DFT results

NiCl adsorbed on Si-terminated NiSi2(111) precovered with 7.8 H per nm², 1.15 nm² cell by rev-vdW-DF2 (remark: an adsorbed state may be short-lived) => shortest bond from adsorbate Ni to surface Si 2.19 Å, shortest bond from adsorbate Ni to surface Ni 2.55 Å, Ni-Cl bond length within the adsorbate 2.17 Å